amorphous In-Ga-Zn oxide (In:Ga:Zn = 2:1:2), Zn atom (bonded to 5 O; to 4 O without the defect; 2.60 Å from the defect) at interstitial H (charge -1; as a hydroxyl; nearest metals Ga at 2.3 Å, Ga at 2.5 Å, Ga at 2.6 Å, Zn at 2.6 Å and In at 2.6 Å) / HSE06 on r2SCAN geometries (remark: such values missed their lab check; a learned potential made the glass; metals trap two of the electrons, and in HSE06 such forms are almost never as stable as charge +1; includes a lasting rearrangement of the glass) / ⁶⁷Zn quadrupolar coupling constant C_Q: 20.6 MHz
amorphous InGaZnO_x (In/Ga/Zn molar ratio 1/1/2), Zn atom (bonded to 4 O; 1.97 Å from the defect) at an O vacancy (charge 0; the missing O was bonded to 1 In and 2 Zn; nearest metals Zn at 1.9 Å, Zn at 2.0 Å, Ga at 2.7 Å, In at 2.7 Å and Zn at 3.5 Å) / HSE06 on r2SCAN geometries (remark: such values missed their lab check; a learned potential made the glass) / ⁶⁷Zn quadrupolar coupling constant C_Q: 21.3 MHz
amorphous oxide of In and Zn in the atomic ratio 1:1, Zn atom (bonded to 4 O at 1.96 to 2.00 Å) (the lower in coupling of 2 such), defect-free, quenched sample 6 / LAK on r2SCAN geometries (remark: such values missed their lab check; a learned potential made the glass) / ⁶⁷Zn quadrupolar coupling constant C_Q: 19.5 MHz
amorphous oxide of Ga and Zn in the atomic ratio 1:1, Zn atom (bonded to 4 O; 3.93 Å from the defect) at an O vacancy (charge +2; the missing O was bonded to 1 Ga and 2 Zn; nearest metals Ga at 2.3 Å, Zn at 2.4 Å, Zn at 2.9 Å, Ga at 2.9 Å and Ga at 3.1 Å) / HSE06 on r2SCAN geometries (remark: such values missed their lab check; a learned potential made the glass) / ⁶⁷Zn quadrupolar coupling constant C_Q: -32.9 MHz
amorphous oxide of In and Zn in the atomic ratio 2:1, Zn atom (bonded to 4 O; 2.08 Å from the defect) at an O vacancy (charge 0; the missing O was bonded to 2 In and 1 Zn; nearest metals In at 1.5 Å, In at 1.9 Å, Zn at 2.1 Å, Zn at 3.6 Å and In at 3.6 Å) / DFT (r2SCAN) (remark: such values missed their lab check; a learned potential made the glass; includes a lasting rearrangement of the glass) / ⁶⁷Zn quadrupolar coupling constant C_Q: -20.2 MHz / asymmetry η_Q of the quadrupole coupling tensor: 0.56
amorphous oxide of In and Zn in the atomic ratio 5:1, Zn atom (bonded to 4 O; 2.72 Å from the defect) at interstitial H (charge -1; as a hydroxyl; nearest metals Zn at 2.5 Å, Zn at 2.7 Å, In at 2.8 Å, In at 2.8 Å and In at 2.9 Å) / HSE06 on r2SCAN geometries (remark: such values missed their lab check; a learned potential made the glass; it may ionize in a larger cell; metals trap two of the electrons, and in HSE06 such forms are almost never as stable as charge +1) / ⁶⁷Zn quadrupolar coupling constant C_Q: 25.5 MHz
amorphous In-Ga-Zn oxide (In:Ga:Zn = 1:4:1), Zn atom (bonded to 5 O; 2.56 Å from the defect) at an O vacancy holding two H (charge +2; as one H on metal and a hydroxyl; the missing O was bonded to 3 Ga and 1 Zn; nearest metals Ga at 1.8 Å, Ga at 2.0 Å, Ga at 2.4 Å, Zn at 2.7 Å and Ga at 3.5 Å) / DFT (r2SCAN) (remark: such values missed their lab check; a learned potential made the glass; the sign means little, as η is near 1) / ⁶⁷Zn quadrupolar coupling constant C_Q: 19.9 MHz / asymmetry η_Q of the quadrupole coupling tensor: 0.99
amorphous oxide of Ga and Zn in the atomic ratio 1:5, Zn atom (bonded to 3 O; to 4 O without the defect; 2.77 Å from the defect) at an O vacancy holding one H (charge +1; as H on metal; the missing O was bonded to 5 Zn; nearest metals Zn at 2.1 Å, Zn at 2.1 Å, Zn at 2.4 Å, Zn at 2.4 Å and Zn at 2.8 Å) / HSE06 on r2SCAN geometries (remark: such values missed their lab check; a learned potential made the glass) / ⁶⁷Zn quadrupolar coupling constant C_Q: 52.2 MHz
amorphous oxide of In and Zn in the atomic ratio 1:3, Zn atom (bonded to 4 O; 3.96 Å from the defect) at interstitial H (charge +1; as a hydroxyl; nearest metals Zn at 2.4 Å, Zn at 2.5 Å, Zn at 2.7 Å, In at 2.8 Å and Zn at 3.0 Å) / LAK on r2SCAN geometries (remark: such values missed their lab check; a learned potential made the glass) / ⁶⁷Zn quadrupolar coupling constant C_Q: 18.0 MHz
amorphous oxide of In and Zn in the atomic ratio 1:5, Zn atom (bonded to 4 O; 2.47 Å from the defect) at interstitial H (charge +1; as a hydroxyl; nearest metals Zn at 2.3 Å, Zn at 2.4 Å, Zn at 2.5 Å, Zn at 2.6 Å and Zn at 3.1 Å) / DFT (r2SCAN) (remark: such values missed their lab check; a learned potential made the glass; the sign means little, as η is near 1) / ⁶⁷Zn quadrupolar coupling constant C_Q: -12.3 MHz / asymmetry η_Q of the quadrupole coupling tensor: 0.91
amorphous InGaZnO_x (In/Ga/Zn molar ratio 2/1/3), Zn atom (bonded to 4 O; 3.55 Å from the defect) at interstitial H (charge -1; as H on metal; nearest metals In at 1.9 Å, In at 2.0 Å, In at 3.0 Å, Zn at 3.5 Å and Zn at 3.6 Å) / LAK on r2SCAN geometries (remark: such values missed their lab check; a learned potential made the glass; usually not the lowest form at this charge; includes a lasting rearrangement of the glass) / ⁶⁷Zn quadrupolar coupling constant C_Q: -19.1 MHz
amorphous oxide of In and Zn in the atomic ratio 1:2, Zn atom (with a share of the trapped electrons; neighbours O at 1.98, 2.03 and 2.19 Å; nearest metal Zn at 2.60 Å; 1.46 Å from the defect) at an O vacancy with one H 2.9 Å away (charge -1; as H on metal; the missing O was bonded to 4 Zn; the metals nearest to the vacant site are Zn at 1.5 Å, Zn at 1.6 Å, Zn at 1.8 Å, Zn at 2.3 Å and Zn at 3.2 Å) / DFT (r2SCAN) (remark: such values missed their lab check; a learned potential made the glass; it may ionize in a larger cell; metals trap two of the electrons, and in HSE06 such forms are almost never as stable as charge +1; the sign means little, as η is near 1) / ⁶⁷Zn quadrupolar coupling constant C_Q: 15.0 MHz / asymmetry η_Q of the quadrupole coupling tensor: 0.96
amorphous InGaZnO_x (In/Ga/Zn molar ratio 3/1/1), Zn atom (neighbours O at 1.96, 2.01 and 2.03 Å; H at 1.68 Å; nearest metal In at 3.09 Å; 1.68 Å from the defect) at an O vacancy holding one H (charge -1; as H on metal; the missing O was bonded to 2 In and 2 Zn; nearest metals Zn at 1.9 Å, In at 2.2 Å, In at 2.3 Å, Zn at 2.3 Å and Zn at 3.0 Å) / DFT (r2SCAN) (remark: such values missed their lab check; a learned potential made the glass; it may ionize in a larger cell; metals trap two of the electrons, and in HSE06 such forms are almost never as stable as charge +1; the sign means little, as η is near 1) / ⁶⁷Zn quadrupolar coupling constant C_Q: -17.6 MHz / asymmetry η_Q of the quadrupole coupling tensor: 0.95
amorphous InGaZnO_x (In/Ga/Zn molar ratio 5/1/6), Zn atom (bonded to 4 O; 3.82 Å from the defect) at an O vacancy (charge +2; the missing O was bonded to 2 In and 2 Zn; nearest metals Zn at 2.1 Å, In at 2.2 Å, In at 2.6 Å, Zn at 2.8 Å and Zn at 3.1 Å) / LAK on r2SCAN geometries (remark: such values missed their lab check; a learned potential made the glass) / ⁶⁷Zn quadrupolar coupling constant C_Q: -11.0 MHz
amorphous InGaZnO_x (In/Ga/Zn molar ratio 5/1/3), Zn atom (bonded to 4 O; 3.83 Å from the defect) at an O vacancy with one H 3.8 Å away (charge -1; as H on metal; the missing O was bonded to 1 Ga and 2 Zn; the metals nearest to the vacant site are In at 1.6 Å, In at 1.8 Å, Zn at 1.9 Å, Zn at 3.5 Å and In at 3.6 Å) / DFT (r2SCAN) (remark: such values missed their lab check; a learned potential made the glass; it may ionize in a larger cell; metals trap two of the electrons, and in HSE06 such forms are almost never as stable as charge +1; the sign means little, as η is near 1) / ⁶⁷Zn quadrupolar coupling constant C_Q: 17.7 MHz / asymmetry η_Q of the quadrupole coupling tensor: 0.98
amorphous InGaZnO_x (In/Ga/Zn molar ratio 4/1/1), Zn atom (bonded to 4 O at 1.91 to 2.08 Å), defect-free, quenched sample 5 / r2SCAN with semicore states (remark: such values missed their lab check; a learned potential made the glass) / ⁶⁷Zn quadrupolar coupling constant C_Q: 23.0 MHz
amorphous Ga-Zn oxide (Ga:Zn = 5:1), Zn atom (bonded to 4 O; 3.40 Å from the defect) at an O vacancy (charge +2; the missing O was bonded to 3 Ga; nearest metals Ga at 2.2 Å, Ga at 2.3 Å, Ga at 2.4 Å, Ga at 2.9 Å and Ga at 3.3 Å) / LAK on r2SCAN geometries (remark: such values missed their lab check; a learned potential made the glass) / ⁶⁷Zn quadrupolar coupling constant C_Q: -10.9 MHz
a-InGaZnO4 (low density, 4.75 g/cc), Zn atom (bonded to 5 O; to 4 O without the defect; 3.53 Å from the defect) at an O vacancy with one H 4.1 Å away (charge +1; as H on metal; the missing O was bonded to 2 Ga and 1 Zn; the metals nearest to the vacant site are Zn at 2.0 Å, Ga at 2.5 Å, Ga at 3.3 Å, In at 3.6 Å and In at 3.7 Å) / DFT (r2SCAN) (remark: such values missed their lab check; a learned potential made the glass; includes a lasting rearrangement of the glass) / ⁶⁷Zn quadrupolar coupling constant C_Q: 18.4 MHz / asymmetry η_Q of the quadrupole coupling tensor: 0.66
amorphous oxide of Ga and Zn in the atomic ratio 1:2, Zn atom (bonded to 4 O; 2.73 Å from the defect) at an O vacancy holding one H (charge -1; as H on metal; the missing O was bonded to 4 Zn; nearest metals Zn at 1.8 Å, Zn at 1.8 Å, Zn at 2.0 Å, Zn at 2.2 Å and Ga at 3.1 Å) / LAK on r2SCAN geometries (remark: such values missed their lab check; a learned potential made the glass; it may ionize in a larger cell; metals trap two of the electrons, and in HSE06 such forms are almost never as stable as charge +1) / ⁶⁷Zn quadrupolar coupling constant C_Q: 15.7 MHz
amorphous InGaZnO_x (In/Ga/Zn molar ratio 2/1/1), Zn atom (bonded to 4 O; 3.34 Å from the defect) at an O vacancy (charge 0; the missing O was bonded to 1 In and 2 Ga; nearest metals Ga at 1.1 Å, Ga at 1.7 Å, In at 2.6 Å, In at 3.0 Å and Zn at 3.3 Å) / HSE06 on r2SCAN geometries (remark: such values missed their lab check; a learned potential made the glass) / ⁶⁷Zn quadrupolar coupling constant C_Q: -18.8 MHz
amorphous InGaZnO_x (In/Ga/Zn molar ratio 3/2/1), Zn atom (bonded to 5 O at 1.90 to 2.33 Å), defect-free, quenched sample 6 / r2SCAN with semicore states (remark: such values missed their lab check; a learned potential made the glass) / ⁶⁷Zn quadrupolar coupling constant C_Q: 23.0 MHz